Simulation summary

When a Cu_C center in diamond (C) (charge -1, spin 1, about C2v symmetry, nucleus: Cu with 8 C at 1.76 to 2.49 Å, part of the defect and with the most spin) is calculated with DD-PBE0 on HSE06 geometries (remark: transition-metal guests' couplings missed their lab check; the orbital term is left out, and may be large), the axial hyperfine parameter b of copper-63 (A∥ = a_iso + 2b) is -54.2 MHz.

When Cu_Zn-N_O in wurtzite OZn (charge +2, spin 1, about Cs symmetry, nucleus: Cu with 2 O at 1.85 Å and 1 N at 1.87 Å, part of the defect, 1.87 Å from the atom with the most spin) is calculated with r²SCAN on HSE06 geometries (remark: transition-metal guests' couplings missed their lab check; the orbital term is left out, and may be large), the axial hyperfine parameter b of copper-63 (A∥ = a_iso + 2b) is -93.7 MHz.

We ran HSE06 hybrid DFT on a Cu_Ti center in anatase O₂Ti (charge -1, spin 1, about D2d symmetry, nucleus: Cu with 6 O at 1.96 to 1.99 Å, part of the defect and with the most spin) (remark: transition-metal guests' couplings missed their lab check; the orbital term is left out, and may be large) and found that its axial hyperfine parameter b of copper-63 (A∥ = a_iso + 2b) is -9.03 MHz.

When B_Si-Cuᵢ in alpha-quartz O₂Si in P3₂21, No. 154 (charge -1, spin 1/2, about C2 symmetry, nucleus: Cu with 2 O at 2.07 Å and 1 Si at 2.34 Å, part of the defect and with the most spin) is calculated with HSE06 hybrid DFT (remark: transition-metal guests' couplings missed their lab check; this charge is never the stable one; the orbital term is left out, and may be large), the axial hyperfine parameter b of copper-63 (A∥ = a_iso + 2b) is 35.2 MHz.